Simulation summary

At the r2SCAN molecular dynamics level, one impact of a neutral 15 eV He atom on bare W(100) (incident along the normal, on a line that passes 1.46 Å from W at the top and 1.59 Å from W at the top, slab at 0 K) (remark: not checked against measurements; one trajectory, not a mean) shows a number of the slab's bonds left broken (between the atoms that remain, after relaxing) of 0.00.